Ti2NbFe in P4/mmm, tetragonal by r²SCAN => Ti 3d projected DOS at the Fermi level (states/eV per Ti atom) 0.68, Nb 4d projected DOS at the Fermi level (states/eV per Nb atom) 0.64, Fe 3d projected DOS at the Fermi level (states/eV per Fe atom) 0.43
CoNi2Pd6 in Fmmm, orthorhombic by r²SCAN => plasma frequency 6.19 eV, Fermi velocity vF (rms) 5.04 ×10⁵ m/s, electrical resistivity times electron MFP 8.14 ×10⁻¹⁶ Ω m², plasma frequency along the direction where it is lowest 5.96 eV, Drude plasma energy (maximum over directions) 6.38 eV, resistivity scaling figure of merit ρλ for the best axis 7.56 ×10⁻¹⁶ Ω m²
Ca2CuAlO5 in Ima2, orthorhombic by r²SCAN => Cu quadrupolar coupling constant CQ (absolute value) 22.3 MHz, position of the highest-frequency peak in the copper NQR spectrum 11.3 MHz, electric field gradient Vzz at Al -1.88 ×10²¹ V/m², ηQ(Al) 0.11, Al quadrupolar coupling constant CQ (absolute value) 6.68 MHz, position of the highest-frequency peak in the aluminum NQR spectrum 2.00 MHz
Pt9ZnSn2 in P4/mmm, tetragonal by r²SCAN => interband part of Im ε(ω) at a photon energy of 0.5 eV 28, interband part of Im ε(ω) at a photon energy of 0.75 eV 24, interband part of Im ε(ω) at a photon energy of 1 eV 31, interband part of Im ε(ω) at a photon energy of 1.25 eV 33, interband part of Im ε(ω) at a photon energy of 1.5 eV 40, interband part of Im ε(ω) at a photon energy of 2 eV 43
Li2SrNpBr8 in P-1 by r2SCAN+U => magnetic moment on the neptunium atom 2.98 μ_B
La3HfN4 in Pmn21, orthorhombic by r²SCAN => plasma frequency 1.37 eV, Fermi velocity vF (rms) 2.69 ×10⁵ m/s, electrical resistivity times electron MFP 71.8 ×10⁻¹⁶ Ω m², plasma frequency along the direction where it is lowest 0.94 eV, Drude plasma energy (maximum over directions) 1.64 eV, resistivity scaling figure of merit ρλ for the best axis 53.4 ×10⁻¹⁶ Ω m²
ScMg2Zn in I4/mmm, tetragonal by r²SCAN => bulk modulus B 55 GPa
CaFeB in P4/nmm by r2SCAN+rVV10 => nearest-neighbour bond length d(Fe–B) 1.98 Å, nearest-neighbour bond length d(Ca–Fe) 2.98 Å
PdPt15Cu4 in P4/mmm, tetragonal by r²SCAN => N(EF) with SOC 0.90 per eV per atom
LuIn(BO3)2 in R-3, rhombohedral by r²SCAN => In quadrupolar coupling constant CQ (absolute value) 47.3 MHz, position of the highest-frequency peak in the indium NQR spectrum 7.89 MHz, electric field gradient Vzz at B 2.75 ×10²¹ V/m², ηQ(B) 0.00, B quadrupolar coupling constant CQ (absolute value) 2.70 MHz, position of the highest-frequency peak in the boron NQR spectrum 1.35 MHz
WCr4Pt in F-43m, cubic by r²SCAN => N(EF) with SOC 1.07 per eV per atom, atomisation energy per atom including spin-orbit effects 4.27 eV atom⁻¹
MgHf3Ru2 in P4/mmm, tetragonal by r²SCAN => bulk modulus B 136 GPa
RbKAl2Si2 in P4mm, tetragonal by r²SCAN => G 16.6 GPa, tensile modulus 39.6 GPa, transverse contraction ratio 0.19, ρ_calc 2.48 g/cm3, bulk modulus under hydrostatic loading 16.9 GPa, elastic anisotropy index Aᵁ 2.3
K3GdGe3O8(OH)2 in Pnma, orthorhombic by r²SCAN => Ge 4s electron count per atom (filled states) 0.6, germanium 4s band centre (filled states only, valence band top at zero) -6.75 eV, Ge 4p electron count per atom (filled states) 1.0, germanium 4p band centre (filled states only, valence band top at zero) -3.57 eV, O 2p electron count per atom (filled states) 5.0, oxygen 2p band centre (filled states only, valence band top at zero) -1.91 eV
NbMo2Cr in F-43m, cubic by r²SCAN => shortest Mo–Mo distance 2.71 Å, nearest-neighbour bond length d(Nb–Cr) 2.71 Å, nearest-neighbour bond length d(Nb–Mo) 2.71 Å
ZnNiVO4 in C2221, orthorhombic by HSE06 => theoretical smallest valence-to-conduction band separation at the same k-point 2.94 eV